DFT results

Crystal; Space group; System; Theory; Remark; Result
CuI2O6; P21, no. 4; Mn_Cu center, 1/4 substitution; HISS; -; "calculated HOMO-LUMO gap 3.212 eV; net μ_spin per cell 8 Bohr magnetons; largest local spin magnetic moment μ_spin 4.395 Bohr magnetons"
Y2Au3Zn4Al; C222, no. 21; -; HSE06; -; electronic DOS in a window of about ±0.4 eV centered on the Fermi energy 0.391 states/eV per atom
Hg3Zn3Se2Te4; Pmm2, no. 25; neutral v_Hg center (site 2 of 3), 24-atom supercell; HSE06; -; "calculated widest DOS gap near the Fermi level E_F 1.174 eV; calculated HOMO-LUMO gap 1.174 eV"
ZrTi3N2; Amm2, no. 38; neutral v_Ti center (site 2 of 2), 24-atom supercell; r²SCAN; -; "mean outward displacement of first-shell atoms from the defect site 0.068 Å; largest displacement of a host atom 0.120 Å"
Ge8SnSi; Cm, no. 8; -; PET-MAD-S 1.6 (machine-learned potential); -; formation energy 0.0 eV per atom
(11-20) corundum-type vanadium(III) oxide surface; R-3c, no. 167; d_slab = 7.2 Å; r2SCAN+D3(BJ); doubtful: it includes the strain energy of another functional's geometry; specific surface energy 1.9 J/m2
(11-20) ScInN2 surface; P3m1, no. 156; d_slab = 3.6 Å; r2SCAN+D3(BJ)-ATM; -; ionisation energy 4.6 eV
Ca3HfZr2N6; C2/m, no. 12; -; r²SCAN; -; average volume per atom 13 Å³/atom